Computed values

We ran SCAN on Ag1 Li4 Na3 S4 (space group P-43m, No. 215) (remark: doubtful: it includes the strain energy of another functional's geometry) and found that its energy of mixing ΔE_mix (reference states: NaLiS and AgLiS, both in space group F-43m) is 4.316 meV per atom.